GaAlSb2 (P-4m2, no. 115), Ni atom occupying a Ga lattice site, ordered alloy; r2SCAN+rVV10; Ni–Sb nearest-neighbour bond length for charge 0 2.51 angstrom; magnitude of the Ni displacement from its lattice site for defect charge 0 0.08 angstrom; Ni–Sb nearest-neighbour bond length for charge -1 2.49 angstrom; magnitude of the Ni displacement from its lattice site for defect charge -1 0.10 angstrom; Ni–Sb nearest-neighbour bond length for charge -2 2.47 angstrom; magnitude of the Ni displacement from its lattice site for defect charge -2 0.05 angstrom